The (111) facet of L12 Ni$_3$Ga (t$_{film}$ = 6.1 Å) was studied in WC, where its magnetic moment per atom equals 0.2 Bohr magnetons per atom.
Within PET-OMat-S (machine-learned potential), the (11-20) surface of 9R-ZnS in R3m (5.8 Å film) is found to have a surface energy γ of 0.4 J/m2.
Within DFT-PBEsol, Hg substituting for Al in NiAl in R-3m (1 in 16) is found to have an a-axis length of 2.716 Å, a lattice parameter c of 11.65 Å, a doped-site bond distance d$_{avg}$, averaged over the 12 nearest neighbours of 2.671 Å and a per-atom volume change ΔV/V$_0$ of 1.678 %.
Within PW91, the (010) facet of orthorhombic GaAlP$_2$ in No. 26 (t$_{film}$ = 20.0 Å) is found to have a CBM depth below vacuum of 3.8 eV.